The band of the symmetric Si-O stretch of O bonded to two Si (mixed with the Si-C stretch of CH2 bonded to C and Si; skeletal bend at Si bonded to C and three O; one mode per cell) at the reacting site after the step O-H* + Si(nPr)(OMe)3 → O-Si(nPr)(OMe)2* + MeOH on OH-terminated α-cristobalite SiO$_{2}$(101) with 4.9 single Si-OH groups per nm² (computational cell 1.6 nm² in area) was studied in r²SCAN+rVV10 (remark: the product may have lower forms; less sure, as it couples to atoms that were held), where its share of the named motion in the band equals 33 %.